Computed values

rock-salt ScP [Fm-3m] | LDA (remark: without LO-TO splitting) | highest Γ-point phonon frequency: 333 cm-1
intermetallic TaW2Mo3 [#139] | PET-MAD-S 1.6 (machine-learned potential) (remark: without LO-TO splitting) | highest Γ-point phonon frequency: 229 cm-1
Nb5Au [C2/m] | GGA-PBEsol (remark: without LO-TO splitting) | highest Γ-point phonon frequency: 233 cm-1
intermetallic LiTaIrAl [#216] | GGA-PBEsol (remark: without LO-TO splitting) | highest Γ-point phonon frequency: 457 cm-1